DFT results

Task: estimate the r²SCAN result for OsSn2 (Fm-3m).
Answer: average volume per atom 21.5 Å^3/atom

Task: estimate the r²SCAN result for CaPtSn (No. 62).
Answer: average volume per atom 22.4 Å^3/atom